Computed values

adsorbate-free Cu (100) facet, C atom (bonded to O and Mo, and to 2 Cu of the surface; one of 2 alike) of intact adsorbed Mo(CO)6, adsorbed at an areal density of 0.99/nm² by r2SCAN ΔSCF on r2SCAN+rVV10 geometries (remark: not checked against measurements; at best metastable, as a reacted form is lower) -> core-level C 1s binding-energy shift (relative to C bonded to O and Mo in gaseous hexacarbonylmolybdenum, after adding the adsorbate-free surface's work function) -3.48 eV, initial-state part of the C 1s shift (relative to C bonded to O and Mo in gaseous hexacarbonylmolybdenum, after adding the adsorbate-free surface's work function) 0.35 eV, final-state (screening) part of the C 1s shift (relative to C bonded to O and Mo in gaseous hexacarbonylmolybdenum, after adding the adsorbate-free surface's work function) -3.83 eV
amorphous mixed oxide of indium, gallium and zinc in the atomic proportions 5:1:6, O atom (bonded to 2 In and 1 Zn; to 3 In and 1 Zn without the defect; 2.69 Å from the defect) at an O vacancy holding one H (charge +1; as H on metal; the missing O was bonded to 2 In and 1 Ga; nearest metals Ga at 1.8 Å, In at 2.5 Å, In at 2.5 Å, Zn at 3.2 Å and In at 3.6 Å) by LAK on r2SCAN geometries (remark: such values missed their lab check; a learned potential made the glass) -> quadrupole coupling C_Q of ¹⁷O 4.84 MHz
the reaction RhH(CO)4* → Rh(CO)4* + H* on Rh(111) precovered with 7.9 CO per nm², 1.01 nm² cell by r2SCAN+rVV10//rev-vdW-DF2 (remark: the same calculation in rev-vdW-DF2 missed its lab check on clean surfaces' barriers; the clean surface was searched harder than the layer; only an estimate, as no saddle converged; the slab's lower magnetic state isn't used; the clean surface's value is doubtful) -> energy of the transition state less that on the clean surface, both relative to the gas 1.16 eV
adsorbate-free Ta (110) facet, F atom (bonded to 3 Ta of the surface) of reacted SiF4 (split into F3Si (on Ta) and F (on Ta)), adsorbed at an areal density of 0.81/nm² by r2SCAN+rVV10 (remark: other products may be lower) -> shortest bond length F-Ta (to the surface) 2.22 Å, longest bond length F-Ta (to the surface) 2.25 Å, height above the adsorbate-free surface's top heavy atom 1.4 Å
fully OH-passivated Si(111) (one group on each first-layer atom), band of the antisymmetric C-H stretch of CH3 bonded to Si (6 modes per cell) at the reacting site after the step O-H* + SiMe3(NMe2) → O-SiMe3* + HNMe2, cell covering 1.2 square nanometres by DFT-PBEsol (remark: an idealized termination; the product may have lower forms) -> harmonic wavenumber (intensity-weighted mean) 3031 cm-1
rearranged form of fluorinated wurtzite ZnO(10-10), with F, recoil ejection of F from the surface, 6.659 eV recoil of the topmost F atom (2 F-Zn bonds to the surface) at 25° to the outward normal, random open azimuth, 1.34 nm² supercell, 0 K, one trajectory by r2SCAN molecular dynamics -> kinetic energy of the F along the normal (at 7.88 fs) 4.41 eV, kinetic energy of the F along the normal (at 15.56 fs) 3.04 eV, kinetic energy of the F along the normal (at 26.23 fs) 1.83 eV, kinetic energy of the F along the normal (at 39.03 fs) 1.19 eV, kinetic energy of the F along the normal (at 53.66 fs) 0.87 eV, kinetic energy of the F along the normal (at 71.94 fs) 0.71 eV
w-AlN, native N interstitial paired with a B-for-Al substitution, charge +1, spin 1, about Cs symmetry, nucleus: Al with 4 N at 1.84 to 1.89 Å, 2.66 Å from the atom with the most spin, mean of 2 alike by PBEsol on HSE06 geometries (remark: the ground state is unsure; the isotropic part lacks core polarization) -> isotropic ²⁷Al hyperfine coupling a 29.4 MHz, axial ²⁷Al hyperfine coupling b (A∥ = a + 2b) 4.52 MHz
SiO2 on Si(110), O atom (bonded to 2 Si at 1.61 to 1.62 Å with an angle of 138°; 2.2 Å from the defect's centre; 1.8 Å into the amorphous SiO2 from the interface) at a Si dangling bond (backed by two O and one Si) with added Cl (charge 0; 1.8 Å into the amorphous SiO2 from the interface) in a stack by PBEsol ΔSCF on HSE06 geometries (remark: atoms' shifts narrowly missed their lab check; one small model of the interface) -> core-level O 1s binding-energy shift (relative to the mean line inside the amorphous SiO2 without the defect) -0.46 eV, initial-state part of the O 1s shift (relative to the mean line inside the amorphous SiO2 without the defect) 0.17 eV, final-state (screening) part of the O 1s shift (relative to the mean line inside the amorphous SiO2 without the defect) -0.63 eV
SiH3SiH2SiH2 adsorbed on Si-terminated tetragonal WSi2(112) precovered with 18.5 W per nm², 1.24 nm² cell by RPBE//rev-vdW-DF2 (remark: the same calculation in rev-vdW-DF2 missed its lab check on clean surfaces; an adsorbate has partly split; an adsorbed state may be short-lived; the layer is metastable) -> formation energy (against SiH4(g) and H2(g)) -4.60 eV, change in adsorption energy from the clean surface (positive if weaker) -4.37 eV
rock-salt MgO, Ge-for-Mg substitution, q = +2 by r2SCAN + T-matrix (remark: not checked against measurements; the defect's scattering is probably a little low; a charged defect's resonance can depend on the cell's size) -> lowest resonant phonon-scattering frequency (sharp or broad, from the scattering phase shifts) 11 THz
α-cristobalite SiO2(101) slab with 4.9 single Si–OH groups per square nanometer of surface, reaction O-H* + BEt3 → O-BEt2* + C2H6 (first ligand exchange), calculated in a cell of 1.63 square nanometers by HSE06-D3(BJ)//r2SCAN+rVV10 with a ωB97M-V cluster correction (remark: not checked against measurements) -> adsorption energy before reaction (negative if bound) -0.59 eV, reaction energy (from the separated reactants to the separated products) -1.68 eV, reaction energy (from the separated reactants to the adsorbed products, before desorption) -1.96 eV, desorption energy of the gaseous product 0.29 eV
Mo on the Ru site at the Σ3 (111)[1-10] symmetric tilt grain boundary of CsCl-type RuAl, solute concentration per unit boundary area: 3.24 nm⁻² by DFT-r2SCAN -> shortest Mo-Ru distance 2.33 Å, shortest Mo-Al distance 2.64 Å, Bader charge of the Mo solute -0.14 e, expansion normal to the boundary, relative to the clean one 0.07 Å
pristine Cu2O (111) facet, C atom (bonded to H and 2 O) of intact adsorbed HCOOH, adsorbed at an areal density of 0.81/nm² by r2SCAN+rVV10 (remark: another termination may be more stable; the surface is metastable, as it has a lower form; partly dissociated, with a bond stretched by over 18%; includes a rearrangement of the slab) -> bond length C-H 1.10 Å, shortest bond length C-O 1.25 Å, longest bond length C-O 1.27 Å, height above the adsorbate-free surface's top heavy atom 2.2 Å
4H-SiC, Sc-for-Si substitution paired with a P-for-Si substitution, 4H polytype, charge +1, C1 symmetry, local vibrational mode: the only one, mostly of atoms other than the defect's P, in a phonon gap by DFT-r2SCAN (remark: its lab check passed, but had no case like this) -> isotope shift of the harmonic wavenumber (¹³C in place of ¹²C at a C 1.75 Å from the defect's P) -16.6 cm-1
bare Ge(100), with buckled dimers (p(2×2)), band of the symmetric C-H stretch of CH3 bonded to N (the lower in wavenumber of 2 such; one mode per cell) at the reacting site after the step Hf(NEtMe)4 → Hf(NEtMe)3* + NEtMe*, 1.3 nm² cell by r2SCAN+rVV10 (remark: the product may have lower forms) -> mean length of the stretching bonds 1.101 Å, Cartesian force constant between the bond's two atoms (along the bond) 27.6 eV/Å²
wurtzite GaN [P63mc], As on N's site next to interstitial H, charge 0, spin 1/2, about Cs symmetry, nucleus: N with 4 Ga at 1.93 to 1.97 Å, 1.97 Å from the atom with the most spin by DFT-HSE06 (remark: this charge is never the stable one) -> principal ¹⁴N hyperfine value (smallest in size) 29.0 MHz, principal ¹⁴N hyperfine value (middle in size) 29.3 MHz, principal ¹⁴N hyperfine value (largest in size) 37.6 MHz, core-polarization part of the isotropic ¹⁴N hyperfine coupling -2.23 MHz
zinc-blende CdTe, Ru-for-Cd substitution, total magnetic moment 4 μB for q = 0 and 3 μB for q = -1 by DFT-HSE06 (remark: such values missed their lab check) -> emission width at 0 K (electron capture at charge 0) 0.11 eV, emission width at 0 K (hole capture at charge -1) 0.10 eV
luzonite Ga0.75Al0.25As [No. 215], Ge-for-Al substitution, ordered phase of the alloy by DD-RSH-CAM (remark: this method missed its lab check) -> transition level above valence band (+1/0) 1.75 eV, transition level below conduction band (+1/0) 0.14 eV
Cu2LaSi2 [No. 139] by DFT-PBEsol (remark: not checked against measurements) -> electron-phonon coupling constant λ 0.274, transport electron-phonon coupling constant λ_tr (along a) 0.279, transport electron-phonon coupling constant λ_tr (along c) 0.279, logarithmic average phonon energy ω_log 18.9 meV
monoclinic HfO2 [No. 14], interstitial H atom paired with a Ta-for-Hf substitution, charge +1, spin 1/2, about C1 symmetry, nucleus: O with 1 Ta at 2.15 Å and 3 Hf at 2.16 to 2.25 Å, 2.15 Å from the atom with the most spin by DFT-HSE06 (remark: this charge is never the stable one) -> principal ¹⁷O hyperfine value (smallest in size) 1.57 MHz, principal ¹⁷O hyperfine value (middle in size) 2.75 MHz, principal ¹⁷O hyperfine value (largest in size) -7.51 MHz, core-polarization part of the isotropic ¹⁷O hyperfine coupling 1.10 MHz
interstitial H near the interface of pseudomorphic Ge on Si(001), interface 1, 4.1 Å deep in Si, 2 bonded Si neighbours when charged +1, 1 when charged -1 by DFT-HSE06 (remark: one site in one model; shallow levels aren't counted) -> stable charge across the gap of Ge -1 e
organosilicate glass (SiCOH) with CH2 as a quarter of its bridges (modelled as Si32C16O48H32), reaction Si-C + HBr → Si-Br + H-C of one molecule with one Si-C bond, at one 1.87 Å bond picked for a low transition state, with the attacked Si bonded to 2 O and 2 C, and the leaving C to 2 H and 2 Si at angles of 109°, 110° and 111° to the bond by rev-vdW-DF2 on r2SCAN+rVV10 geometries (remark: barely checked against measurements; the glass is a bond-switching model; probably about 0.2 eV too low, to judge by coupled cluster on molecules; the highest of 2 saddles) -> transition-state energy (relative to the free gas and the empty glass) 0.90 eV, activation barrier (from the molecule's lowest state beside the bond) 1.39 eV
Mo [Im-3m], cleavage through a sheet of Pd on Mo sites in the (100) plane, 2.52 Pd per nm² or 1 per 4 primitive cells of the plane, neutral cell, cut between atomic planes 1.58 Å apart by DFT-r2SCAN (remark: r2SCAN probably overstates the clean faces' magnetism) -> rigid separation energy (rigidly separated, far apart) 6.560 J/m²
O dangling bond (backed by one Al and one H) near the interface of amorphous Al2O3 on monolayer WSe2, 0.9 Å into the amorphous Al2O3 from interface 2, total charge 0, reaction: O-H + H′2 → O-H′ + HH′ by HSE06+D3(BJ) (remark: one path at one site in one model; an end point may not be fully relaxed; more than one step, with one saddle converged; not checked against measurements) -> energy of the transition state relative to the neutral passivated site alone and H2 in the gas 1.97 eV
amorphous oxide of In and Ga in the atomic ratio 1:2, O atom (bonded to 3 Ga at 1.85 to 1.91 Å), quenched sample no. 8, free of defects by HSE06 on r2SCAN geometries (remark: such values missed their lab check; a learned potential made the glass) -> quadrupole coupling C_Q of ¹⁷O 6.26 MHz
gaseous BMe2(dmp)⁺, doublet, cation of: (3-dimethylaminopropyl)dimethylborane by ωB97X-D3(BJ) -> largest C-B-N angle 118 degrees
β-Ga2O3 [No. 12], Bi-for-Ga substitution, octahedral Ga site, neutral charge state, defect concentration 1 × 10²⁰ cm⁻³ by HSE06 (partly with r2SCAN force constants) + T-matrix and Boltzmann transport (remark: the same calculation in r2SCAN missed its lab check; the longest shear waves are probably too slow) -> mean phonon-defect scattering rate from the force-constant change alone (1 THz) 0.54 ns⁻¹
gas-phase reaction MoH2Cp2 + Si(OH)(CH3)(OSiH3)2 → MoH(OSi(CH3)(OSiH3)2)Cp2 + H2, second reactant: a molecular model of a silanol beside a methyl; surface modeled: a low-k organosilicate by ωB97M-V//ωB97X-D3(BJ) (remark: not checked against measurements) -> reaction enthalpy at 298 K -8.4 kJ/mol, Gibbs energy of reaction at 100 °C and 1 bar 26.8 kJ/mol, Gibbs energy of reaction at 200 °C and 1 bar 36.0 kJ/mol, Gibbs energy of reaction at 300 °C and 1 bar 45.0 kJ/mol, Gibbs energy of reaction at 400 °C and 1 bar 53.9 kJ/mol
F⁻-mediated splitting of SiH2(GeH3)-GeH3 (SiGe model cluster) at its Si–Ge bond under aqueous conditions, 1 additional explicit water molecule(s), etchant 1 mol/L, associative pathway by ωB97M-V/C-PCM//B3LYP-D4 (remark: this method missed its lab check; the change with temperature is unreliable; with so few waters the barrier may be far off; ωB97M-V's barriers for Ge and SiGe are far above those from measured etch rates) -> log10 of the Eyring rate per bond in s⁻¹ (80 °C, 1 mol/L of etchant) 7.2
C [Fd-3m], interstitial B, net spin 0 μB at charge +1 and 1 μB at charge 0, in a metastable form at charge +1 by HISS -> mass-weighted displacement ΔQ between the charge states (+1/0) 0.45 amu^½ Å, largest displacement of an atom between the charge states (+1/0) 0.08 Å
Cr at the coincidence interface of Rh(111) with β-Si3N4(0001), most stable site, one solute atom per 1.56 nm², matched at 25:3 surface cells, rotated by 30°, Si3N4 strained by 2% and 2% by DFT-r2SCAN (remark: an idealized interface, with no sites tried inside the Si3N4) -> shortest Cr-N distance from the solute 1.97 Å, shortest Cr-Rh distance from the solute 2.62 Å, Bader charge of the Cr solute 1.15 e, Hirshfeld magnetic moment of the Cr solute 2.80 μB, Voronoi volume of the Cr solute 14.3 Å³
Pd2Si [No. 189], self-supporting film (orientation (0001), thickness 1.25 nm), 7-atomic-layer slab, Pd/Si-terminated on both sides with an as-cut spacing of 1.75 Å to the next Pd/Si layer, transport along [11-20] at 300 K by DFT-r2SCAN (remark: not checked against measurements) -> ballistic conductance per width 4.05 G₀/nm, ballistic conductance per cross-sectional area 0.252 ×10¹⁵ S/m², ratio to the bulk's ballistic conductance per area 0.704, ratio to the bulk's conductivity (at the same constant relaxation time) 0.827